Simulation summary

crystal, space group, functional, result
CsCl-type BeTi, -, r²SCAN, total magnetic moment per atom 0.0 μ_B/atom
N3TaTh, Imma, r²SCAN, enthalpy of formation -1.7 eV atom⁻¹